O adsorbed at 6.3 per nm² on Ge(100)-(2×1) with one Cl terminating each dimer atom, removal of one surface atom as GeCl(g), 1.28 nm² surface cell by rev-vdW-DF2//r²SCAN+rVV10 (remark: not checked against measurements; a rebuilt layer, which a real surface needn't reach; an upper bound) → lowest removal energy found among the sites, with any ligands supplied by the surface 3.24 eV